Simulation summary

Compound	Symmetry	Case	Theory	Remark	Result
Al3BAs3Sb	Amm2	-	LDA	-	calculated direct band gap 0.840 eV
Al4S4SeTe	C2/m	-	HSE06	-	energy at which optical absorption first reaches 10 per micrometre 2.510 eV; reflectance at 589 nm 30.33 %; refractive index at a wavelength of 589 nm 3.451; optical constant k at λ = 589 nm 0.059; refractive index at a wavelength of 193 nm 1.767; optical constant k at λ = 193 nm 2.045
LuMn6Se8	Fm-3m	-1% uniaxial strain along [111]	PBEsol	not the ground state	N(E) within ~0.4 eV of E_F 0.893 states/eV per atom; spin polarization around the Fermi energy -63.87 %; largest single-site spin moment (m_max) 3.911 μB; strain energy per atom 0.185 meV/atom; uniaxial stress (+ tensile, − compressive) -0.206 GPa
MgGeTeO6	P312	in the CdGeTeO6 lattice	MN15	-	calculated energy gap 6.3 eV
Hf4ZrS9Se	P3m1	-	vdW-DF	-	conduction-band effective mass 0.76 m_e
BaNiSnGe2	I4mm	-	PBEsol	-	heat of formation -0.5 eV per atom
antiferroelectric PbZrO3	-	biaxial ε_∥ = +3%, (001) plane	evGW0@r2SCAN	-	calculated direct band gap 3.872 eV
TaTiNb4Ge4	P4/m	biaxial ε_∥ = +0.75%, (110) plane	PBEsol	-	N(E) within ~0.2 eV of E_F 0.561 states/eV per atom; strain energy per atom 1.828 meV/atom; mean biaxial stress (tension positive) 2.535 GPa